DFT results

Crystal & Symmetry & Method & Calculated band gap [eV] \\
\hline
trigonal LaNb$_{7}$O$_{19}$ & P321, No. 150 & HSE06 & 3.6 \\
PbSnGe2Te4 & R3m & HSE06 & 0.8 \\